Formula	Symmetry	Case	Theory	Remark	Result
diamond-cubic Ge	Fd-3m	Sb-vacancy pair (Sb_Ge–v_Ge), at the measured lattice, charge 0, spin 1/2, about Cs symmetry, nucleus: Sb with 3 Ge at 2.64 to 2.66 Å, part of the defect, 3.56 Å from the atom with the most spin	DD-PBE0 on HSE06 geometries	-	quadrupole coupling eQVzz/h of ¹²¹Sb 189 MHz; net spin on the atom (in its Voronoi cell) 0.013 electrons
a 3-atom Mn cluster on bare InP(110)	-	lowest flat-lying form	r2SCAN+rVV10	an atom lies within the surface; the flat form isn't level	shortest Mn-Mn distance within the cluster 2.89 Å; shortest distance to a surface P atom 2.40 Å; net Bader charge on the cluster 2.53 e; net Hirshfeld spin moment on the cluster 4.7 μB; adhesion energy against the free cluster frozen in this shape (positive if bound) 7.00 eV
I-loss step SiIOCH(CH2N(CH3)2)(CH3)* → SiOCH(CH2N(CH3)2)(CH3)* + I* on the mixed Ni/Si-terminated NiSi(010) slab (axes b < a < c)	-	-	RPBE//rev-vdW-DF2	-	activation barrier from the adsorbed reactant 0.26 eV
zincite (ZnO)	-	B incorporated on the O sublattice, 1×10²⁰ cm⁻³ defects in the +3 charge state, B displaced on relaxation into an interstitial–vacancy-like pair, without phonon–carrier scattering	r2SCAN + T-matrix and Boltzmann transport	this method missed its lab check on dopants that give free carriers; the defect's scattering is probably a little low; the longest shear waves are probably too slow	mean phonon-defect scattering rate (0.5 THz) 0.42 ns⁻¹; mean phonon-defect scattering rate (1 THz) 5.7 ns⁻¹
(CH3)3CNH2* → CH3C(CH2)(CH3)NH2* + H* reaction on toluene-precovered (1.1 toluene/nm²) Mo(110)	-	surface cell area 1.75 nm²	rev-vdW-DF2	this method missed its lab check on clean surfaces' barriers; the clean surface's cell may differ in width	energy of the transition state less that on the clean surface, both relative to the gas 0.18 eV
beta-Si3N4	P63/m	B on Si's site next to a vacancy of N, on the N site with 3 Si neighbours at a mean 1.73 Å, net spin 0 μB at charge +2 and 1 μB at charge +1	HISS	one charge is never the lowest (negative U)	mass-weighted displacement ΔQ between the charge states (+2/+1) 3.94 amu^½ Å; largest displacement of an atom between the charge states (+2/+1) 0.50 Å
Si dangling bond back-bonded to three Si atoms near the SiO2/Si(001) interface (model 3)	-	0.8 Å into the Si from interface 2, total charge 0, reaction: Si• + HCl → Si-Cl + H	RPBE	one path at one site in one model; the released atom ends up bonded, not free; may include a change elsewhere in the stack; not checked against measurements	energy of the transition state relative to the neutral dangling bond alone and HCl in the gas 2.12 eV; energy of the final state relative to the neutral dangling bond alone and HCl in the gas 1.10 eV
interface model of monoclinic HfO2(001) on a-SiO2	-	Hf atom (bonded to 5 O at 1.92 to 2.18 Å; 2.2 Å from the defect's centre; 1.2 Å into the monoclinic HfO2 from the interface) at an O vacancy (charge +2; 0.7 Å into the monoclinic HfO2 from the interface) in a stack	HSE	one small model of the interface	intrinsic-atomic-orbital (IAO) charge of Hf (ground state) 1.60 e
silanol-terminated SiO2 (α-cristobalite, (101) face) with 4.9 single ≡Si–OH sites per nm²	-	O atom (in C2H6GaO3; bonded to C and O) of the adsorbed product of the step O-GaMe2* + O3 → O-GaMe(OOOMe)* (earlier: GaMe3 binds at O-H and loses Me as CH4), adsorbed at an areal density of 0.61/nm²	r2SCAN ΔSCF on r2SCAN+rVV10 geometries	not checked against measurements; the product may have lower forms	core-level O 1s binding-energy shift (relative to O bonded to O in gaseous O3) -2.76 eV; initial-state part of the O 1s shift (relative to O bonded to O in gaseous O3) -1.28 eV; final-state (screening) part of the O 1s shift (relative to O bonded to O in gaseous O3) -1.48 eV
heavily Be-doped GaAlAs2 (P-4m2) with 6.25% substitution on the Ga sublattice (6.8×10²⁰ cm⁻³)	-	ordered alloy, neutral dopants in a periodic supercell, undoped r2SCAN lattice parameters, -42m site symmetry	r²SCAN	not checked against measurements	mean nearest-neighbor distance of Be 2.305 Å; displacement of Be from the lattice site 0.00 Å; mean nearest-neighbor distance of the replaced atom in the undoped host 2.460 Å
a-Ni45Al30N25	-	quenched from the melt, spins initialised parallel, no thermal vibrations, 1/ρ = 1/ρ↑ + 1/ρ↓	PBEsol + Kubo-Greenwood	this method missed its lab check on glasses; spin mixing could raise it; the true value may be far higher, owing to localization; its elements have begun to separate, so it may depend on the cell's size; a learned potential made the glass	residual resistivity 280 μΩ cm
Ni3Si	Pm-3m	V solute, chemical-potential range limited by precipitation of the pure elements or by vacancies forming spontaneously, without other compounds as competing phases	PBEsol on r2SCAN geometries	the same calculation in r2SCAN missed its lab check; this route is in doubt	equilibrium activation energy of diffusion by Ni vacancies, from its most stable site (Ni-rich) 4.34 eV; equilibrium activation energy of diffusion by Ni vacancies, from its most stable site (Si-rich) 1.96 eV
gaseous ZrCl3(NHMe)	-	name: trichloro(methylamido)zirconium	binary-encounter-Bethe (BEB) theory on G0W0 levels//ωB97X-D3(BJ)	not checked against measurements	peak total electron-impact ionization cross section 20.0 Å²; electron energy at the peak of the ionization cross section 71 eV
amorphous Si40O40N18C10H14 cell representing SiOCN with 11 at.% H	-	reaction Si-N + HBr → Si-Br + H-N of one molecule with one Si-N bond, at one 1.74 Å bond picked as typical, with the attacked Si bonded to 3 O and 1 N, and the leaving N to 1 H and 2 Si at angles of 107° and 139° to the bond, in the product	r2SCAN+rVV10	the glass is a bond-switching model; the attacked bond doesn't fully break	distance from the attacked Si to the leaving N 2.00 Å; distance from the attacked Si to the molecule's Br 2.46 Å; distance from the molecule's Br to the transferred H 2.82 Å; distance from the leaving N to the transferred H 1.04 Å
pristine Pd(111) surface	-	reaction WF6 → WF5* + F* (dissociative adsorption), 1.05 nm² surface cell	RPBE//r2SCAN+rVV10	r2SCAN+rVV10 missed its lab check on barriers; its electronic state is in doubt	activation barrier (from the adsorbed state) 2.05 eV; transition-state energy (relative to the separated reactants) 2.44 eV; reverse barrier 0.35 eV; overall barrier (largest rise from any state to a later one) 2.44 eV
monoclinic HfO2	-	Sn-Sn pair (Sn_Hf–Sn_Hf), charge +1, spin 1/2, about C1 symmetry, nucleus: O with 2 Sn at 2.05 to 2.10 Å and 1 Hf at 2.10 Å, 2.7 Å from the atom with the most spin	PBEsol on HSE06 geometries	-	isotropic ¹⁷O hyperfine coupling a -3.69 MHz; axial ¹⁷O hyperfine coupling b (A∥ = a + 2b) -12.6 MHz; net spin on the atom (in its Voronoi cell) 0.080 electrons